First-principles data

Task: estimate the HSE06 result for Hg2SnMgS4 (I-42m).
Answer: calculated minimum direct band gap 2.131 eV